Formula; Symmetry; Case; Functional; AIMD crystal volume at 300 K [A^3/atom]
Ca3P14; P21/c; temperature: 300, phases: crystal; r²SCAN; 23.15